Calculated properties

LAK predicts that AlPO₄(001) [P2₁] (13.5-Å-thick slab) has an electron affinity of 3.3 eV.